DFT results

According to GGA-PBEsol, Sr2HfS4 [Pbam] (-1% uniaxial strain along [010]) (remark: doubtful) has a mean electronic relative permittivity of 6.299 and a long-wavelength refractive index (mean over directions) of 2.510.
At the GGA-PBEsol level, Cs₂ZnPo₂ [P-1] shows a mean electronic relative permittivity of 5.212 and a long-wavelength refractive index (mean over directions) of 2.283.
According to GGA-PBEsol, Lu4Se5S [P-1] (remark: doubtful) has a mean electronic relative permittivity of 8.242 and a long-wavelength refractive index (mean over directions) of 2.871.
According to GGA-PBEsol, GaAl4As4Sb [Imm2] (remark: doubtful) has a mean electronic relative permittivity of 10.95, a mean lattice thermal conductivity at 300 K of 27.00 W/(m K), a mean lattice thermal conductivity at 300 K with a single isotope of each element of 27.26 W/(m K) and a long-wavelength refractive index (mean over directions) of 3.309.
According to GGA-PBEsol, Sr₂SeTe [R-3m] has a mean electronic relative permittivity of 5.878, a long-wavelength refractive index (mean over directions) of 2.424 and a birefringence (extraordinary less ordinary index) of -0.009.
At the r²SCAN level, Cs₂SrGe₂Se₂S₂ [C2/m] (using the Cs₂SrSn₂Se₂S₂ cell parameters) (remark: doubtful) shows a mean electronic relative permittivity of 4.867 and a long-wavelength refractive index (mean over directions) of 2.206.
At the GGA-PBEsol level, indium disilicate (In₂Si₂O₇) [Fd-3m] shows a mean electronic relative permittivity of 4.289, a long-wavelength refractive index (mean over directions) of 2.071 and a birefringence (extraordinary less ordinary index) of 0.000.
At the EV93 level, CsClF [I4/mmm] shows a mean electronic relative permittivity of 2.646, a long-wavelength refractive index (mean over directions) of 1.627 and a birefringence (extraordinary less ordinary index) of 0.431.